Simulation summary

r2SCAN with HSE06 band edges gives Er3Si5 on Si(001), with segregated Be (remark: this method failed its lab check; 4f levels left out) a Schottky barrier height for electrons of 0.18 eV and a Schottky barrier height for holes of 0.94 eV.

DFT (r2SCAN) predicts that an amorphous PrO1.29N0.14 gate dielectric on 4H-SiC (remark: a learned potential made the glass) has a gate dielectric density of 6.132 g/cm3 and an electronic dielectric constant of the gate insulator of 4.596.

a dielectric-dependent hybrid with spin–orbit coupling gives the LaGaxSc1−xO3 (x = 0.5)/BiAlxSc1−xO3 (x = 0.25) interface (substrate: SrTiO3(001)) a valence band offset Ev(first layer) − Ev(second layer) of -1.103 eV, a calculated energy gap of the first layer of 6.711 eV and a calculated energy gap of the second layer of 3.411 eV.

r2SCAN+rVV10 predicts that a β-W (100)/TbN (100) junction has a shortest distance across the interface of 2.01 Å and an interfacial dipole of 2.47 eV.